DFT results

r²SCAN predicts that the point defect S(I) in a sheet of Au2BrI (sublattice concentration 1/9) has a total spin moment ms of the cell of 1 μ_B and a largest on-site spin moment of 0.470 μ_B.

r²SCAN gives the point defect Mn(Ta) in trirutile ZnTa2O6 (sublattice concentration 1/8) (remark: doubtful: the moment doesn't fit the electron count, so bands are partly filled on this k-mesh) a total spin moment ms of the cell of 2.866 μ_B and a largest on-site spin moment of 2.761 μ_B.

PBEsol gives the neutral point defect Vac(Cd) (site 2 of 3) in Mg2Cd4S3Se3 (P2/m, no. 10) (24-atom simulation cell) (remark: doubtful) a total spin moment ms of the cell of 0.176 μ_B and a largest on-site spin moment of 0.018 μ_B.

r2SCAN+rVV10 gives the point defect Zn(Cr) in CrSbSe3 (Pnma, no. 62) (sublattice concentration 1/8) a total spin moment ms of the cell of 20 μ_B and a largest on-site spin moment of 3.049 μ_B.

PBE0 gives Cl substituting for S (site 3 of 3) in HfSn3S3Se5 (P3m1) (1 in 9) (remark: doubtful) a total spin moment ms of the cell of 0.500 μ_B and a largest on-site spin moment of 0.048 μ_B.

r²SCAN predicts that Sn substituting for V in BaV2P4O14 (P-1) (1 in 4) has a total spin moment ms of the cell of 7 μ_B and a largest on-site spin moment of 2.171 μ_B.

r²SCAN gives the point defect Co(Si) in BaSi2 (P4332, no. 212) (sublattice concentration 1/32) a total spin moment ms of the cell of 1 μ_B and a largest on-site spin moment of 1.219 μ_B.

PBEsol predicts that a neutral H interstitial in LaPO4 (P21/c) (24-atom cell) has a total spin moment ms of the cell of 1 μ_B and a largest on-site spin moment of 0.103 μ_B.

r2SCAN+D3(BJ) gives the neutral point defect Vac(Cl) (4-fold site) in RbBeCl3 (C2/m, no. 12) (30-atom simulation cell) a total spin moment ms of the cell of 1 μ_B and a largest on-site spin moment of 0.184 μ_B.

AM05 predicts that Bi substituting for Se in MgCd2SSe2 (Imm2) (1 in 10) has a total spin moment ms of the cell of 0.997 μ_B and a largest on-site spin moment of 0.269 μ_B.

SCAN+rVV10 gives the point defect Cu(Mg) in MgCdZn2Se4 (I-42m, no. 121) (sublattice concentration 1/5) a total spin moment ms of the cell of 0.999 μ_B and a largest on-site spin moment of 0.312 μ_B.

LDA predicts that a neutral Sb vacancy in Rb2CaMgSb2 (P-4m2) (24-atom cell) (remark: doubtful) has a total spin moment ms of the cell of 0.319 μ_B and a largest on-site spin moment of 0.067 μ_B.

r²SCAN gives the point defect P(O) (3-fold site) in Pb3O4 (Pbam, no. 55) (sublattice concentration 1/16) (remark: doubtful: the moment doesn't fit the electron count, so bands are partly filled on this k-mesh) a total spin moment ms of the cell of 0.875 μ_B and a largest on-site spin moment of 0.294 μ_B.

PBE0 predicts that Ag substituting for Ti (site 1 of 2) in hexagonal BaTiO3 (P63/mmc) (1 in 6) has a total spin moment ms of the cell of 1 μ_B and a largest on-site spin moment of 0.349 μ_B.

r²SCAN predicts that the point defect S(F) (site 1 of 3) in NiBiF5 (C2/c, no. 15) (sublattice concentration 1/20) (remark: not the ground state) has a total spin moment ms of the cell of 9 μ_B and a largest on-site spin moment of 1.798 μ_B.

PBEsol predicts that the point defect Pb(Sc) in CsScS2 (R-3m, no. 166) (sublattice concentration 1/7) (remark: doubtful: the moment doesn't fit the electron count, so bands are partly filled on this k-mesh) has a total spin moment ms of the cell of 0.877 μ_B and a largest on-site spin moment of 0.124 μ_B.

r2SCAN+D3(BJ) gives Mg substituting for Cu in orthorhombic CuGeO3 (Pmma) (25% Mg) (remark: not the ground state) a total spin moment ms of the cell of 3 μ_B and a largest on-site spin moment of 0.717 μ_B.

HISS predicts that the point defect As(O) (5-fold site) in LaFeO3 (Pnma, no. 62) (sublattice concentration 1/24) has a total spin moment ms of the cell of 31 μ_B and a largest on-site spin moment of 4.189 μ_B.

r²SCAN gives the neutral point defect Vac(Ca) in RbKCaH4 (I4mm, no. 107) (35-atom simulation cell) a total spin moment ms of the cell of 2 μ_B and a largest on-site spin moment of 0.310 μ_B.

LDA predicts that the neutral point defect Vac(Mn) in MgMn2Cl6 (C2/m, no. 12) (36-atom simulation cell) (remark: not the ground state) has a total spin moment ms of the cell of 33 μ_B and a largest on-site spin moment of 4.769 μ_B.

SCAN gives the neutral point defect Vac(As) (site 1 of 2) in Ga6NP3As2 (Pm, no. 6) (24-atom simulation cell) (remark: doubtful) a total spin moment ms of the cell of 0.073 μ_B and a largest on-site spin moment of 0.008 μ_B.

r²SCAN gives the point defect Te(I) in TlBr2I (P63/mmc, no. 194) (sublattice concentration 1/8) a total spin moment ms of the cell of 1 μ_B and a largest on-site spin moment of 0.513 μ_B.

r²SCAN predicts that the point defect Ni(Ga) (6-fold site) in monoclinic Ga2O3 (Ni doping level: 8.33%) has a total spin moment ms of the cell of 1 μ_B and a largest on-site spin moment of 0.875 μ_B.

PBEsol predicts that the neutral point defect Vac(Ga) in TaNiGa (F-43m, no. 216) (24-atom simulation cell) has a total spin moment ms of the cell of 1.023 μ_B and a largest on-site spin moment of 0.105 μ_B.